{"compound": "monoclinic ZrO2", "space_group": "#14", "system": "Ga-F pair (GaZr–FO), charge -2, on the O site with 3 Zr at 2.05 to 2.16 Å, atom: Zr with 6 O at 2.05 to 2.25 Å and 1 F at 2.21 Å, 2.2 Å from the defect", "method": "HSE06 ΔSCF on r²SCAN geometries", "remark": "such values missed their lab check, which had only other elements", "core-level Zr 3d binding-energy shift (relative to the perfect crystal) [eV]": -0.70}
{"compound": "m-HfO2", "system": "Zr-F pair (ZrHf–FO), charge -1, on the O site with 3 Hf at 2.04 to 2.14 Å, atom: Zr with 6 O at 2.10 to 2.30 Å and 1 F at 2.26 Å, part of the defect", "method": "PBEsol ΔSCF on r²SCAN geometries", "remark": "such values missed their lab check, which had only other elements; less sure, as charge may have moved towards the hole", "core-level Zr 3d binding-energy shift (relative to Zr on Hf's site at charge 0) [eV]": -2.00}
{"compound": "orthorhombic Hf0.5Zr0.5O2(100)/amorphous SiO2 stack", "system": "Zr atom (bonded to 6 O at 2.04 to 2.43 Å and 1 Zr at 3.28 Å; 2.0 Å from the defect's centre; 4.2 Å into the orthorhombic Hf0.5Zr0.5O2 from the interface) at an O vacancy (charge -2; 5.9 Å into the orthorhombic Hf0.5Zr0.5O2 from the interface) in a stack", "method": "r²SCAN ΔSCF on HSE06 geometries", "remark": "atoms' shifts narrowly missed their lab check; one small model of the interface; the alloy is an ordered stand-in", "core-level Zr 3d binding-energy shift (relative to the same atom without the defect) [eV]": -2.33}
{"compound": "zircon-type ZrSiO4", "system": "H-vacancy pair (H_i–V_O), charge -3, atom: Zr with 1 H at 1.89 Å, 6 O at 2.22 to 2.75 Å, 1 Si at 2.58 Å and 1 Zr at 3.07 Å, 1.5 Å from the defect", "method": "HSE06 ΔSCF on r²SCAN geometries", "remark": "such values missed their lab check, which had only other elements", "core-level Zr 3d binding-energy shift (relative to the perfect crystal) [eV]": -4.86}
{"compound": "ZrO2/SiO2/Si(001)", "system": "Zr atom (bonded to 1 H at 1.83 Å and 4 O at 1.97 to 2.18 Å; bonded to the added H; 1.1 Å into the amorphous SiO2 from the SiO2/ZrO2 interface nearest the channel's upper face) at interstitial H (charge -1; 2.7 Å into the amorphous SiO2 from the SiO2/ZrO2 interface nearest the channel's upper face) in a stack", "method": "HSE06 ΔSCF", "remark": "atoms' shifts narrowly missed their lab check; one small model of the interface; a final state kept from drawing electrons into an empty level; includes this model's interface dipole", "core-level Zr 3d binding-energy shift (relative to the mean line inside the amorphous ZrO2 without the defect) [eV]": -0.33}